Computed values

We ran r2SCAN+rVV10 on Cs₁₂Br₁₃ (space group C2/m) and found that its magnetic moment is 0.00 μB per atom.